At the DFT-PBEsol level, gallium oxide (Ga2O3) (#12) (β-Ga₂O₃-type cell with a longest and b shortest, β = 104°, strain applied only perpendicular to the (010) planes, transverse dimensions held constant) (remark: not checked against measurements; in r2SCAN an instability sets in before the peak) shows an ideal strength in uniaxial strain (first peak of the true stress) of 32.2 GPa and an engineering tensile strain at the peak stress of 21 %.

According to RPBE//r²SCAN+rVV10, the reaction Al(CH3)3(g) → Al(CH3)2* + CH3* (dissociative adsorption; Al(CH3)2 goes to the Ga atom and CH3 to the As atom) at two top atoms that face each other across a trough (bare Ga and bare As) on clean (110) face of GaAs (1.35 nm² surface cell) (remark: r2SCAN+rVV10 missed its lab check on barriers) has an activation barrier (from the adsorbed state) of 2.04 eV, a transition-state energy (relative to the separated reactants) of 2.04 eV and a reverse barrier of 1.08 eV.

At the ωB97M-V//ωB97X-D3(BJ) level, an intermediate of the gas-phase ligand exchange Ir(acac)3 + BH3 → IrH(acac)2 + BH2OC(CH3)(CHC(CH3)(O)) (singlet, with both the old and the new bonds; acac: acetylacetonate) (remark: not checked against measurements) shows an enthalpy at 298 K relative to the separated reactants of -84.7 kJ/mol.

At the HSE06 on r²SCAN geometries level, an O atom (bonded to 3 In; 2.91 Å from the defect) at interstitial H (charge +1; as a hydroxyl; nearest metals In at 2.6 Å, In at 2.7 Å, In at 2.7 Å, In at 2.9 Å and In at 2.9 Å) in In2O3 with an amorphous structure (remark: such values missed their lab check; a learned potential made the glass) shows a quadrupole coupling C_Q of ¹⁷O of 2.86 MHz.

According to binary-encounter-Bethe (BEB) theory on G0W0 levels//ωB97X-D3(BJ), gaseous InH(OH) (name: hydrido(hydroxo)indium) (remark: not checked against measurements) has a total electron-impact ionization cross section at 70 eV of 7.07 Å², a total electron-impact ionization cross section at 100 eV of 7.04 Å², a total electron-impact ionization cross section at 200 eV of 5.92 Å², a total electron-impact ionization cross section at 500 eV of 3.71 Å² and a total electron-impact ionization cross section at 1000 eV of 2.32 Å².

At the BEEF-vdW on rescaled rev-vdW-DF2 geometries level, outward diffusion of O at the Si-terminated C49-TiSi2(021) surface (axes a < c < b, the most weakly bound atom of an adsorbed layer of 4.9 O atoms/nm² (4 per cell), with the others left on the surface, from its most stable site 2.37 to 4.73 Å deep to that up to 2.37 Å deep) (remark: not checked against measurements; the real surface would probably be partly covered by its own adatoms) shows an overall barrier (without zero-point energy) of 0.59 eV.

According to optB88-vdW//rev-vdW-DF2, H loss from adsorbed SiHCl3 to give SiCl3* and H* on the Ni/Si termination of NiSi(111) after preadsorption of 1.7 CH2CHCH2/nm² (surface cell area 1.16 nm²) (remark: the same calculation in rev-vdW-DF2 missed its lab check on clean surfaces' barriers; any barrier to entering the layer is left out) has an energy of the transition state relative to the gas-phase reactant of -0.32 eV.

According to DFT-r2SCAN, W substituting for Al at the coincidence interface of Al-terminated θ-CuAl2(001) with Ta-terminated WC-type TaN(0001) (one solute atom per 1.08 nm², matched at 3:15 surface cells, rotated by 15°, TaN strained by 0.1% and -3.7%) (remark: not checked against measurements; an idealized interface, with no sites tried inside the TaN; a lower, rearranged form isn't counted; the host has moments that may be an artifact; the conductor would break within itself first; the fracture surfaces are metastable) has a free-surface segregation energy from a substitutional site in bulk CuAl2 (negative if bound) (solute on the TaN fracture surface) of 0.78 eV.

According to TASK, Al2O3/GaN(0001) with Mg_Ga near the interface (at a depth of 3.5 Å in GaN, measured from interface 1 between its Ga face (0001) and Al2O3) (remark: one site in one model; shallow levels aren't counted) has a stable charge across the gap of GaN of -1 e.

At the DFT-r2SCAN level, interstitial O near the interface of amorphous HfO2 on amorphous InGa3Zn2O8 (3.1 Å into the amorphous HfO2 from interface 1, bonded to 1 Hf + 2 O at charge +2, bonded to 4 Hf at charge -2, Fermi level at the VBM of amorphous InGa3Zn2O8, against O2 molecules) (remark: one site in one model; the defect moves or rebonds away from this site; not checked against measurements) shows a formation energy (charge +1) of -0.28 eV and a formation energy (charge 0) of 0.59 eV.

At the rev-vdW-DF2 level, the transition state for diffusion of P into the Mo/Si-terminated tetragonal MoSi2(110) surface (1.9 P atoms/nm², between its most stable site on the surface and that 2.15 to 4.3 Å deep) (remark: the saddle leads to a state with a displaced host atom) shows a largest displacement of a host atom of 0.76 Å and a strain energy of the host lattice of 4.38 eV.

At the LDA on r²SCAN+rVV10 geometries level, an isolated slab with 6 metal-atom layers built from bulk P21/c Hf0.5Zr0.5O2 in the (001) orientation (Hf and Zr in alternate planes, 2×1 cell, bare, doped with 1 Ta for Hf and 1 N for O per 53 Å² cell, dopants in the second cation layer at the face with the lower vacuum level before doping) (remark: not checked against measurements) shows a solution energy (taking up monoclinic TaON and giving off monoclinic HfO2) of 0.476 eV per Ta and a change on doping in the vacuum-level step (face with the higher vacuum level before doping minus face with the lower vacuum level before doping) of 0.20 eV.

According to rev-vdW-DF2, the reaction Ru(chd)(CO)3* → Ru(chd)(CO)2* + CO* on Al-terminated RuAl(100) precovered with 14.9 Al per nm² (1.61 nm² cell, chd: 1,3-cyclohexadiene) (remark: this method missed its lab check on clean surfaces' barriers; the surface itself rearranges; the saddle has no imaginary mode on a rigid slab; the layer is metastable) has an activation barrier from the adsorbed reactant of 0.06 eV.

At the DFT-HSE06 level, the (Fe_i + B_Si) complex in silicon (Si) (N↑ − N↓ equivalent to 4 μB at q = +1 and 3 μB at q = 0) shows a mass-weighted displacement ΔQ between the charge states (+1/0) of 1.15 amu^½ Å and a largest displacement of an atom between the charge states (+1/0) of 0.09 Å.

According to PBEsol on r²SCAN geometries, one impact of a neutral 35 eV Ar atom on Cl-covered Si0.5Ge0.5(100)(2×1) (two Cl per dimer, one on each atom) (normal incidence at 0 K, aimed 0.1 Å off the highest Si, the path missing an Cl 1.9 Å above the top by 0.64 Å and a top-level Si by 0.10 Å, when the force on the projectile is largest) (remark: not checked against measurements; one trajectory, not a mean) has a potential energy (relative to the slab at rest and the projectile far away) of 14.65 eV.

According to r²SCAN+rVV10, one Zr atom on a free-standing octahedral (1T) ZrS2 monolayer missing one S atom from its upper face (remark: this method missed its lab check) has a binding energy (at its deepest site, against the free atom, positive if bound) of 5.95 eV, an energy relative to the free atom (at the transition state for passing through) of -3.66 eV, an energy relative to bulk Zr (at its deepest site) of 0.01 eV, an energy relative to bulk Zr (at the transition state for passing through) of 2.30 eV, an energy relative to an adatom on the pristine sheet (at its deepest site) of -0.56 eV and an energy relative to an adatom on the pristine sheet (at the transition state for passing through) of 1.73 eV.